Computed values

interstitial-type O defect near the boundary of non-crystalline HfO2 on non-crystalline In2O3 (distance to interface 2 = 0.3 Å, in a-HfO2, local coordination 1 Hf + 2 O at q = +2, 3 Hf at q = -2) was studied in r²SCAN (remark: one site in one model; shallow levels aren't counted; includes a wider rearrangement of the stack; its depth differs with its charge), where its stable charge state at the a-In2O3 VBM equals 0.00 e and its stable charge state at the CBM of amorphous In2O3 equals -2 e. Sc on Hf's site next to interstitial H in HfO2 in Pca21 (charge -1, spin 1/2, about C1 symmetry, nucleus: Hf with 7 O at 2.05 to 2.22 Å, 4.68 Å from the atom with the most spin) was studied in PBEsol on HSE06 geometries (remark: this charge is never the stable one; the electron may be partly the host's own), where its ∫(ρ↑ − ρ↓) dV over the atom's Voronoi cell equals 0.018 electrons. Within r2SCAN ΔSCF on r2SCAN+rVV10 geometries, a Si atom (in H2ISi; bonded to 2 H and I, and to Ge of the surface) of reacted SiH2I2 (split into H2ISi (on Ge) and I (on Si)) on Si0.5Ge0.5(100) with all dimers as OH–Si–Ge–H, alternating in orientation along the row (0.82 nm⁻² coverage) (remark: its lab check passed, but had no case like this; one random arrangement of the alloy; other products may be lower) is found to have a binding energy Eb of the silicon 2p3/2 level with respect to the vacuum level of the surface without adsorbates (calibrated to one measured line) of 105.22 eV, a Si 2p3/2 chemical shift referenced to the substrate's own Si 2p3/2 line of 1.58 eV, an initial-state part of BE(Si 2p3/2) − BE(substrate Si 2p3/2) of 0.77 eV and a final-state contribution to the Si 2p3/2 core-level shift relative to the substrate peak of 0.81 eV. Within GGA-PBEsol, the band of the antisymmetric Si-C stretch of CH3 bonded to Mo and Si (one mode per cell) at the reacting site before the step Cl* + SiMe3* → SiMe3Cl (earlier: SiMe3Cl dissociates at its bond to Cl) on clean Mo(110) surface (cell area 1.1 nm²) (remark: such values missed their lab check in r2SCAN+rVV10) is found to have a harmonic wavenumber of 637 cm-1. A Ga atom (bonded to 5 O; 3.52 Å from the defect) at interstitial H (charge +1; as a hydroxyl; nearest metals Ga at 2.2 Å, Zn at 2.4 Å, Ga at 2.7 Å, In at 2.8 Å and In at 2.9 Å) in amorphous indium gallium zinc oxide with an atomic ratio of In:Ga:Zn = 1:4:1 was studied in LAK on r2SCAN geometries (remark: such values missed their lab check; a learned potential made the glass), where its gallium-71 quadrupolar coupling C_Q equals -11.5 MHz. gaseous InCl(OiPr) (name: chloro(isopropoxo)indium) was studied in G0W0@ωB97X-D3(BJ)//ωB97X-D3(BJ) (remark: not checked against measurements), where its IE of occupied level 19, numbered from the top with degenerate levels merged equals 25.1 eV, its IE of occupied level 20, numbered from the top with degenerate levels merged equals 25.2 eV, its IE of occupied level 21, numbered from the top with degenerate levels merged equals 25.2 eV and its IE of occupied level 22, numbered from the top with degenerate levels merged equals 30.1 eV. Within HSE, Sn on B's site beside O on N's site in free-standing monolayer h-BN (remark: depends on the cell's size; a lower bound, as the guest's own compounds aren't counted; not checked against measurements) is found to have a B-rich neutral formation energy with α-Sn and O2 gas as the Sn and O sources of -0.28 eV and a N-rich neutral formation energy with α-Sn and O2 gas as the Sn and O sources of -0.28 eV. Within r2SCAN on r2SCAN+rVV10 geometries, a surface Ti atom (bonded to 6 O; 1.4 Å below the adsorbate-free surface's top heavy atom) beside intact adsorbed Si(nPr)(OMe)3 on anatase TiO2(001) hydroxylated to 4.7 terminal OH groups/nm² (0.78 nm⁻² coverage) (remark: the real surface's full reconstruction is left out) is found to have a ground-state QTAIM charge of Ti of 2.33 e and a net Bader charge of the core-ionized titanium atom, core-hole charge included of 2.13 e.